First-principles data

| formula | symmetry | system | method | remark | result |
|---|---|---|---|---|---|
| SnIn$_{2}$Y (111) | P4/mmm | - | DFT-r2SCAN | - | surface energy per unit area 0.55 J m-2 |
| HgCu$_{2}$GeSe$_{3}$S | Cm | - | DFT-HSE06 | - | calculated direct band gap 0.65 eV |
| InAu$_{2}$Th$_{2}$ | P4/mbm | - | DFT-r2SCAN | - | enthalpy of formation -0.72 eV per atom |
| ScTeSe$_{4}$ | C2/m | - | optB86b-vdW | - | calculated band gap E$_{g}$ 0.00 eV |
| Bi4GeTe7 | P-3m1 | - | r²SCAN+D4 | - | volume 33.9 A^3/atom |
| Mg$_{4}$Cu$_{8}$Ge$_{4}$Te$_{15}$Cl (001) | Cm | - | DFT-r2SCAN | perhaps lowered by a distortion | surface energy per unit area 0.38 J m-2 |
| BaZn$_{2}$P$_{2}$O$_{8}$ | P2$_{1}$/c | - | DFT-r2SCAN | - | enthalpy of formation -2.51 eV per atom |
| InSbSe$_{3}$ | Pnma | - | HSE06+D3 | - | enthalpy of formation -0.47 eV per atom |
| Hf4ZrN5 | I4/m | (001) surface | DFT-PBEsol | - | surface energy per unit area 1.68 J m-2 |
| MgLaSi | Pnma | - | DFT-r2SCAN | - | bulk modulus 59 GPa |
| fluorite-type uranium dinitride | - | - | r²SCAN+rVV10 | - | enthalpy of formation -1.61 eV per atom |
| PdNbB | Cmcm | - | r²SCAN+rVV10 | - | total magnetic moment per atom 0.00 μ_B/atom |
| SnTiO$_{4}$ | Cmmm | - | DFT-r2SCAN | - | crystallographic density D$_{x}$ 5.67 g/cc; formation energy with respect to competing phases 25 meV per atom; E$_{coh}$ 5.76 eV per atom |
| B2 CuSc (110) | - | - | RPBE | on (110), next to Cu and Sc | E$_{ads}$(dissociated O$_{2}$, adjacent fragments, RPBE) -9.11 eV |
| Ag2HgGeS4 | I-42m | neutral Ag vacancy, Ag-rich | DFT-r2SCAN | - | formation energy E$_{f}$ 0.76 eV |
| Ga$_{3}$PtY | I4mm | - | DFT-r2SCAN | - | volume 18.8 A^3/atom |